Simulation summary

formula & space group & case & theory & remark & largest atomic spin magnetic moment [Bohr magnetons] \\
\hline
Rb$_{2}$AgFeF$_{6}$ & Fm-3m & substitutional Mg impurity at the Ag site (Mg$_{Ag}$), 1/4 substitution & GGA-PBEsol & not the ground state & 4.039 \\